Calculated properties

SnO2 (tin dioxide) (P3_121, trigonal) / PBE+D3(BJ) (remark: doubtful: it includes the strain energy of another functional's geometry) / energy relative to the P3221 structure: -0.13 meV/atom
HgS (mercury sulfide) (P6_3/mmc, hexagonal) / r2SCAN+D4 (remark: doubtful: it includes the strain energy of another functional's geometry) / energy relative to the P3221 structure: 241.3 meV/atom
rock-salt HgTe (Fm-3m) / MS2 (remark: doubtful: it includes the strain energy of another functional's geometry) / energy relative to the P3221 structure: 44.98 meV/atom
fluorite-type silica (Fm-3m, cubic) / DFT (PBEsol) / energy relative to the P3221 structure: 943.3 meV/atom
α-PbO2-type germanium dioxide / DFT (PBE) (remark: doubtful: it includes the strain energy of another functional's geometry) / energy relative to the P3221 structure: 32.92 meV/atom
Se (selenium) (Pm-3m, cubic) / r2SCAN meta-GGA (remark: doubtful: it includes the strain energy of another functional's geometry) / energy relative to the P3221 structure: 252.6 meV/atom
Te (C2/m) / r2SCAN meta-GGA (remark: doubtful: it includes the strain energy of another functional's geometry) / energy relative to the P3221 structure: 56.52 meV/atom
CdSe (cadmium selenide) (P6_3/mmc, hexagonal) / r2SCAN meta-GGA / energy relative to the P3221 structure: 7.67 meV/atom